First-principles data

r2SCAN+rVV10 run on triclinic C4H6N2O4S (P-1, #2) finished: E_f = -0.52 eV per atom